Simulation summary

CdGeI₄ in P3̄m1, No. 164, Hᵢ defect
functional: the study of a defect (r2SCAN+rVV10, against HSE06's band edges)
defect's formation energy in mid-gap, under the growth that favours it: 1.72 eV

Li5Ga4Al11O10N10 in Pmc21
functional: HSE06
calculated band gap with spin-orbit coupling: 4.84 eV
energy above competing phases: 18 meV/atom

ordered Cs₀.₅K₀.₅Ca₃SiAs in P2/m, No. 10
functional: r2SCAN
volume: 33.9 Å³ per atom

LiRuAl2 in Fm-3m, (210) surface
functional: r2SCAN
work function: 3.87 eV

Zr₃Tl₂B₄ in P3̄m1, No. 164
functional: r2SCAN+rVV10
largest atomic moment: 0.11 μB
magnetisation: 0.07 T
size of the spin polarisation at Fermi level: 25 %
lead of parallel spins over the best other order: 4 meV per magnetic atom

NaMgZnBeScSe₅ in P1, No. 1
functional: r2SCAN
shear modulus: 32 GPa
Young's modulus: 81 GPa

Ru₂AlGe in Fm3̄m, No. 225
functional: r2SCAN
net magnetic moment: 0.00 μB per atom

In4SbAsP2 in I-42m
functional: r2SCAN+rVV10
bulk modulus: 61 GPa

Cs₃GaNb₄W₄O₂₄ in P1, No. 1
functional: r2SCAN+U
bulk modulus: 103 GPa

La₇BiO₁₂ in R3̄, No. 148
functional: r2SCAN+rVV10
density: 6.29 g/cm³
energy above competing phases: 63 meV/atom
cohesive energy: 6.70 eV/atom

B₃S₃Cl₃(123̄1) in P6₃/m, No. 176
functional: r2SCAN+rVV10
surface energy: 0.11 J/m²

BaW₂₄Al₆B₂₄ in P4̄2m, No. 111
functional: r2SCAN
net magnetic moment: 0.00 μB per atom

Y₅CuAgBi in Fmmm, No. 69
functional: PBEsol
bulk modulus: 61 GPa

LiN3O4·2H2O in C2/c
functional: r2SCAN+rVV10
calculated least direct gap: 3.64 eV

Mg₂HfO₄(112) in P4₁22, No. 91
functional: r2SCAN+rVV10
surface energy: 1.83 J/m²

half-Heusler TiPtGe in F-43m
functional: HSE06
calculated least direct gap: 2.55 eV